compound & symmetry & functional & largest local moment [μ_B] & volume magnetization μ0M [T] & unsigned degree of spin polarisation at EF [%] & E(lowest non-FM order) − E(FM) [meV per magnetic atom] \\
\hline
Hf3WCo2 & No. 123 & DFT-r2SCAN & 1.36 & 0.18 & 18 & 6 \\